First-principles data

Formula; Space group; Case; Theory; Remark; Average nearest-neighbor outward relaxation at the defect site [Å]; Maximum host-atom displacement [Å]
Pb2CdSe2Te; P-3m1; neutral Cd-on-Pb antisite, 24-atom cell; r²SCAN; -; -0.130; 0.187
DyCoGa5; P4/mmm; neutral gallium vacancy (VGa) (12-fold site), 28-site supercell; PBEsol; -; -0.028; 0.051
Nb2VO6; P4_2/mnm; neutral oxygen vacancy (Vac_O) (site 2 of 2), 36-site supercell; r²SCAN; not the ground state; 0.321; 0.390
Cs2Sr2PAs; P4mm; neutral Sr vacancy, 24-atom cell; r²SCAN; -; 0.207; 0.437